Crystal	System	Functional	Remark	Result
the reaction Ru(cod)(CO)* → Ru(CO)* + cod* on Ru(0001)	cod: 1,5-cyclooctadiene	optB88-vdW//rev-vdW-DF2	the same calculation in rev-vdW-DF2 missed its lab check; the barrier may be too low, as DFT didn't follow the whole path; DFT didn't follow the whole path	activation barrier from the adsorbed reactant 1.37 eV
gas-phase DEA reaction SnCl(NH2)3 + e⁻ → Sn(NH2)3 + Cl⁻	-	ωB97M-V//ωB97X-D3(BJ)	not checked against measurements	thermochemical threshold energy at 0 K 0.36 eV